First-principles data

DFT-LDA gives rock-salt zirconium(IV) carbide ((110) plane strained biaxially by -1.5%) (remark: without LO-TO splitting) a highest Γ-point phonon frequency of 500 cm^-1. Measurements on unstrained ZrC (Fm-3m) find a zone-centre TO phonon of 13 THz (zone-centre optical mode, TO and LO not distinguished). GGA-PBEsol predicts that SrGa2Si2 (space group No. 164) (remark: without LO-TO splitting) has a highest Γ-point phonon frequency of 317 cm^-1.